- LiCrBr4 (P2/m, monoclinic), 2D sheet, number of layers: 1: LDA+U ionisation energy 6.7 eV
- K4ThO4(010) (C2/m, monoclinic), 7.5 Å slab: r2SCAN+D3(BJ) ionisation energy 2.7 eV
- Sn2WMo2S10 (Cm), sheet, 2 layers: r2SCAN+D3(BJ)-ATM ionisation energy 5.9 eV
- BiSb2GaTe6 (Cm, monoclinic), 2D sheet, 3 layers thick: HSE06+D3 ionisation energy 5.1 eV
- PbSnO3 (R-3c), (11-20) surface, 5.8 Å film: r2SCAN meta-GGA ionisation energy 5.1 eV
- BaScAgS2Se(110) (Cmcm, orthorhombic), 3.8 Å slab: HISS ionisation energy 5.2 eV
- RbNaHgF6(11-20) (P312, trigonal), 8.8 Å slab: HSEsol ionisation energy 8.2 eV
- BaAu2SiSe4 (I222), (001) surface, 12.4 Å film: HSE06 hybrid DFT ionisation energy 5.7 eV
- chalcopyrite GaAlAs2 (I-42d), (110) surface, 10.0 Å film: WC ionisation energy 5.1 eV
- Li2Ba2SbBi(11-20) (P-6m2, hexagonal), 4.9 Å slab: r2SCAN meta-GGA ionisation energy 2.8 eV
- KCO2H(010) (Cmcm, orthorhombic), 10.2 Å slab: BLYP ionisation energy 6.1 eV
- CaScAuTe3(001) (P21/m, monoclinic), 9.6 Å slab: HISS ionisation energy 5.2 eV
- rutile tin(IV) oxide(101), 8.0 Å slab: HSEsol ionisation energy 8.3 eV [measured: SnO2 (P42/mnm): ionisation energy 8.6 eV]
- Li2CaAg2P2(10-11) (R-3m, rhombohedral), 3.6 Å slab: MS-B86bl ionisation energy 2.9 eV
- Rb2KRhCl6(11-20) (P-3m1, trigonal), 10.5 Å slab: rev-vdW-DF2 ionisation energy 5.7 eV
- Pb3S2I2(110) (C2/m, monoclinic), 12.3 Å slab: HISS+SOC ionisation energy 6.1 eV
- Mg2Zn3S5(100) (Imm2, orthorhombic), 7.7 Å slab: HISS ionisation energy 7.3 eV
- theta-aluminum(III) oxide(100), 11.5 Å slab: DFT-LDA ionisation energy 7.2 eV
- MgSnFeF6(100) (C2, monoclinic), 10.5 Å slab: GGA-PBEsol ionisation energy 3.9 eV
- Al4AsSb3 (P3m1), (11-20) surface, 10.6 Å film: DFT-LDA ionisation energy 5.1 eV
- BiGaSe3(010) (P21/m, monoclinic), 15.6 Å slab: PBEsol+D3(BJ) (remark: doubtful: the cells may differ in a second way, such as a distortion that only some of them made, so their differences needn't come from the stated change) ionisation energy 5.2 eV
- NaAgF2(100) (C2/m, monoclinic), 5.4 Å slab: r2SCAN meta-GGA ionisation energy 6.0 eV
- AsP (P21/m, monoclinic), 2D sheet, 2 layers thick: rVV10 ionisation energy 5.4 eV
- Cu2ZnSiO4(010) (C2/m, monoclinic), 4.2 Å slab: HSE12 ionisation energy 5.8 eV